Calculated properties

Formula	Symmetry	Theory	Computed energy gap [eV]
K8Mg8IrBi7	P4mm	r2SCAN+rVV10	0.63
Ra₂ZnTeO₆	P3̄m1	DD-r2SCANH with spin-orbit coupling	4.20
Pd₃Cu₂S	P4₁32	hybrid DFT (HSE06)	0.00
SrZnSe2	Pnma	hybrid DFT (HSE06)	2.57
Cd3WN4	I-42m	hybrid DFT (HSE06)	2.04
Li₂Fe₂Mo₃O₁₂	Pbcn	r2SCAN+U	2.20
delafossite CuAlO₂	R3̄m	TASK	2.73
CsNi₂Si₂	I4/mmm	DFT (r2SCAN)	0.00
Li₂BeGeS₄	Pmn2₁	HSEsol	3.04
BiCuO₂	C2/c	DD-RSH-CAM with spin-orbit coupling	2.76
W₄PoTe₁₁O₄₈	P1̄	r2SCANh	2.68
lizardite-1T (Mg₃Si₂O₅(OH)₄)	-	hybrid DFT (HSE06)	6.28
Li23Zr12N23	R3	hybrid DFT (HSE06)	1.61
CsCaSiTe₃	P3̄1m	hybrid DFT (HSE06)	2.69
GeSi₇	P6₃mc	hybrid DFT (HSE06)	0.78
Ca4P2I	R-3m	r2SCAN+rVV10	0.00